Computed values

- Mg$_{2}$Ge(110) (Fm$\bar{3}$m) deposited on AlSb(110) (F$\bar{4}$3m): r2SCAN+rVV10 with HSE06 band edges valence offset (film less substrate) 0.459 eV, conduction offset (film less substrate) -0.674 eV